DFT results

With phonons alone in PBEsol, at 300 K, with spin-orbit coupling, we obtain for trigonal Os2RuHf3 (#164) a ρ_ph(300 K) with SOC of 4.54 μΩ-cm and an electron mean free path at 300 K including spin-orbit coupling of 58.7 nm.
With phonons alone in PBEsol, at 300 K, with spin-orbit coupling, we obtain for tetragonal AuPt2CaB (#99) a ρ_ph(300 K) with SOC of 8.73 μΩ-cm and an electron mean free path at 300 K including spin-orbit coupling of 30.7 nm.